Computed values

crystal, system, method, remark, In 3d core-level binding energy shift relative to the In average in the defect-free film [eV]
reduced-density amorphous InGaZnO4 (ρ = 5.24 g cm⁻³), "In atom (neighbours O at 2.15, 2.21, 2.25, 2.30 and 2.48 Å; H at 1.76 Å; nearest metal Zn at 2.91 Å; 1.76 Å from the defect) at an O vacancy holding two H (charge 0; as two H on metals; the missing O was bonded to 2 Ga and 1 Zn; nearest metals Ga at 1.7 Å, Ga at 1.9 Å, Zn at 3.4 Å, In at 3.9 Å and Ga at 4.1 Å)", HSE06 ΔSCF on r2SCAN geometries, not checked against measurements; a learned potential made the glass, -0.10